We ran HSE06 hybrid DFT on indium on the palladium site (In_Pd) in intermetallic Hf3Pd3Zn2 (space group P63/mcm) (1 in 12) and found that its N(E) within ~0.4 eV of E_F is 0.453 states/eV per atom.
We ran GGA-PBEsol on intermetallic Ba3Zn4Ga2 (space group C2/m) and found that its N(E) within ~0.4 eV of E_F is 0.877 states/eV per atom, its G_H is 10.16 GPa, its polycrystalline Young's modulus (Hill) is 27.87 GPa and its ν_VRH is 0.372.
When the intermetallic Sc2HfRu3(101) surface (space group P4/mmm) (12.1 Å film) is calculated with HSE12 (remark: doubtful: it includes the strain energy of another functional's geometry), the E_surf is 2.51 J m⁻².
When the (100) surface of Cu2ZnAl2 (space group Pmmn) (6.1 Å film) is calculated with HISS, the N(E) within ~0.2 eV of E_F is 0.280 states/eV per atom.
When intermetallic Au3Ag (space group I4/mmm) is calculated with r²SCAN+SOC, the N(E) within ~0.2 eV of E_F is 0.269 states/eV per atom and the mean carrier speed at the Fermi energy is 12.18 10⁵ m/s.
We ran r2SCAN meta-GGA on silver on the zinc site (Ag_Zn) (site 1 of 2) in magnesium cadmium zinc telluride MgCdZn2Te4 (space group I-4) (1 in 8) and found that its a-axis length is 6.307 Å, its lattice parameter c is 12.71 Å, its mean dopant–neighbour distance over the 4 closest atoms is 2.767 Å and its relative change in volume per atom is 0.588 %.
When a neutral indium interstitial (In_i) in intermetallic BaPtIn3 (space group P4/nmm) (30-atom cell) is calculated with r²SCAN+SOC, the N(E) within ~0.4 eV of E_F is 0.446 states/eV per atom.
We ran HSE06+D3 on PtSSe (space group Pm) and found that its mean interlayer d-spacing is 5.223 Å.
We ran r²SCAN+D3(BJ)-ATM+SOC on the BiSrBS4(110) surface (space group C2/m) (11.2 Å film) and found that its EA is 3.68 eV.
When intermetallic CoRh4 (space group I4/m) is calculated with r2SCAN meta-GGA, the N(E) within ~0.4 eV of E_F is 1.212 states/eV per atom, the spin polarisation near the Fermi level is -5.05 % and the maximum site-projected spin moment is 2.242 μ_B.
When the PtTl2Cl4Br2(101) surface (space group I4/mmm) (11.4 Å film) is calculated with r2SCAN meta-GGA, the E_vac − E_VBM is 6.90 eV.
We ran AM05 on Co17Sb (space group P-6m2) (far pair) and found that its N(E) within ~0.4 eV of E_F is 1.070 states/eV per atom, its spin polarisation near the Fermi level is -55.80 % and its maximum site-projected spin moment is 1.651 μ_B.
We ran rev-vdW-DF2 on Bi substituting for Sr in Sr2CuO3 (space group Immm) (1 in 10) (remark: doubtful: it includes the strain energy of another functional's geometry) and found that its substitution energy is 4.30 eV.
Measurements on ZnSe (phase not stated) find an ionisation energy of 6.82 eV (photothreshold). When a (100) slab of zinc selenide ZnSe (space group Pmmn) (8.0 Å film) is calculated with SCAN+rVV10, the E_vac − E_VBM is 6.13 eV.
We ran DFT-LDA on CdSiSbAs (space group I212121) (remark: doubtful: it includes the strain energy of another functional's geometry) and found that its E_f is 0.03 eV per atom.
Experimentally, Te (P3121) has a work function of 4.7 eV (contact potential). When the Te(0001) surface (space group P3121) (9.9 Å film) is calculated with r2SCAN meta-GGA, the E_vac − E_F is 4.69 eV.
When a sheet of HfTi2VSe8 (space group P2/m) (1 layer) is calculated with HISS, the maximum site-projected spin moment is 1.874 μ_B.
We ran GGA-PBEsol on HfZrPd2Ge2 (space group Pmn21) and found that its E_f is -0.94 eV per atom.
We ran r2SCAN meta-GGA on the (100) surface of TiFe2Al5 (space group I4/mmm) (9.8 Å film) and found that its magnetic moment is 0.64 μ_B/atom.
When intermetallic Hf2Ru (space group I4/mmm) is calculated with r2SCAN meta-GGA, the calculated electronic band gap is 0.00 eV.
When the Y4C2Te(11-20) surface (space group R-3m) (7.4 Å film) is calculated with r2SCAN meta-GGA, the E_vac − E_F is 2.85 eV.
We ran r²SCAN+rVV10 on a neutral K vacancy in Cs3KS2 (space group P-4m2) (24-atom cell) and found that its total magnetic moment per cell is 1 μ_B and its maximum site-projected spin moment is 0.168 μ_B.
We ran r²SCAN+rVV10 on neutral antisite nickel on the gallium sublattice (Ni_Ga) in iron nickel gallium nitride Fe6NiGaN2 (space group Fm-3m) (40-atom cell, from the pure elements) and found that its ΔE_f is 0.09 eV.
We ran GGA-PBEsol on the HgPbBaO2Br2(010) surface (space group Cm) (6.2 Å film) and found that its E_surf is 0.40 J m⁻².